Calculated properties

Within r2SCAN+rVV10, the (110) face of LiSc2Pt intermetallic [Fm-3m, no. 225] (film 9.2 angstroms in thickness) is found to have a work function of 3.8 eV.
Within r2SCAN, the (11-20) face of C1 Mo2 N2 Nb1 [P3m1, no. 156] (film 7.3 angstroms in thickness) is found to have a work function of 4.3 eV.
The (111) face of α-chromium (film 6.5 angstroms in thickness) was studied in PBEsol, where its work function equals 4.3 eV. When Cr (α, bcc, Im-3m) is measured, the work function is 4.5 eV.
Within AM05, the (010) face of iridium nickel silicide (IrNiSi2) [Pmc21, no. 26] (film 17.9 angstroms in thickness) is found to have a work function of 4.7 eV.
Within r2SCAN, the (110) face of V2MoRu intermetallic [Fm-3m, no. 225] (film 6.4 angstroms in thickness) is found to have a work function of 4.8 eV.
The (010) surface of Pt4InSb [C2/m] (5.9 Å film) was studied in PBE, where its work function equals 4.8 eV.
Within WC, a free-standing 2D crystal of Mo1 Re1 S5 Se1 W1 (remark: doubtful) is found to have a work function of 4.1 eV.
Within optB88-vdW, the (10-10) face of tantalum zirconium nitride (Ta2ZrN3) [P-62m, no. 189] (film 18.3 angstroms in thickness) is found to have a work function of 5.1 eV.
Within LDA, a free-standing 2D crystal of C1 I1 Y1 [C2/m, no. 12] (thickness of 2 layers) is found to have a work function of 4.7 eV.
The (11-20) face of AgCuAl3 intermetallic [P3m1, no. 156] (film 4.2 angstroms in thickness) was studied in PBEsol, where its work function equals 4.4 eV.
The (010) surface of HfZrSi2 [Pmc21] (5.2 Å film) was studied in LDA, where its work function equals 4.2 eV.
The (100) surface of ε-Ag3Sn [Pmmn] (4.8 Å film) was studied in vdW-DF-C09, where its work function equals 4.4 eV.
Within r2SCAN, the (11-20) surface of NaCrSe2 [R-3m] (5.6 Å film) is found to have a work function of 4.4 eV.
Within vdW-DF, a free-standing 2D crystal of Cr1 Nb1 S2 Se2 [P2/m, no. 10] (thickness of 2 layers) is found to have a work function of 5.4 eV.
Within LDA, the (100) face of RuIr intermetallic [C2/m, no. 12] (film 17.5 angstroms in thickness) is found to have a work function of 5.6 eV.
Within PBE, the (001) surface of TiNiSi [P4/nmm] (6.2 Å film) is found to have a work function of 3.4 eV.
Within rev-vdW-DF2, a free-standing 2D crystal of chromium niobium selenide (CrNbSe4) [P2/m, no. 10] (thickness of 2 layers) is found to have a work function of 5.4 eV.
Within PBE, a (100) thin film of vanadium dioxide (VO2) (around 9 angstroms thick, outermost oxygen swapped out for selenium) is found to have a work function of 5.2 eV.
Within PBE, the (0001) face of Mg3Au intermetallic [P63/mmc, no. 194] (film 4.3 angstroms in thickness) is found to have a work function of 3.0 eV.
Within r2SCAN, the (11-20) face of AgCuAl2 intermetallic [R3m, no. 160] (film 5.8 angstroms in thickness) is found to have a work function of 4.3 eV.
Within LDA, a sheet of ZrTiSe4 [P2/m] (1 layer) is found to have a work function of 5.5 eV.
The (110) face of scandium gold germanide (ScAuGe) [F-43m, no. 216] (film 8.9 angstroms in thickness) was studied in optB88-vdW, where its work function equals 3.9 eV.
Within LDA, the (0001) face of WRu3 intermetallic [P63/mmc, no. 194] (film 6.5 angstroms in thickness) is found to have a work function of 4.9 eV.
Within PBEsol, the (11-20) face of tantalum tungsten carbide (TaW2C3) [P-6m2, no. 187] (film 7.3 angstroms in thickness) is found to have a work function of 4.5 eV.
Within PBE, the (110) face of CsCl-type ScCu (film 18.5 angstroms in thickness) is found to have a work function of 3.6 eV.
The (0001) face of C40 niobium disilicide (film 4.4 angstroms in thickness) was studied in revPBE, where its work function equals 4.2 eV. In the lab, NbSi2 (P6222) shows a work function of 4.18 eV (298 K).
The (110) face of Ru3Ag intermetallic [P4/mmm, no. 123] (film 7.6 angstroms in thickness) was studied in PW91, where its work function equals 4.8 eV.
Within WC, the (010) face of ordered W0.5Mo0.5 [Cmmm, no. 65] (film 9.0 angstroms in thickness) is found to have a work function of 5.0 eV.
Within PBEsol, the (001) face of AgAl3 intermetallic [C2/m, no. 12] (film 14.4 angstroms in thickness) is found to have a work function of 4.2 eV.
Within PBE, the (10-10) face of titanium molybdenum nitride (TiMoN2) [P-3m1, no. 164] (film 9.8 angstroms in thickness) is found to have a work function of 4.2 eV.
Within RPBE, the (010) face of AuCuSn8 intermetallic [C222, no. 21] (film 5.9 angstroms in thickness) is found to have a work function of 3.6 eV.
Within PW91, the (11-20) face of In2Bi intermetallic [P63/mmc, no. 194] (film 5.4 angstroms in thickness) is found to have a work function of 4.1 eV.